compound	system	theory	remark	(+1/0) charge transition level above the Si VBM [eV]
a regular Si-Si bond with added 2 H near the interface of SiO2 on Si(001)	0.2 Å into the amorphous SiO2 from interface 2	HISS	one site in one model; one charge is only metastable; the passivant doesn't stay bonded at the defect; the defect moves or rebonds away from this site; the same calculation in HSE06 missed its lab check	-1.06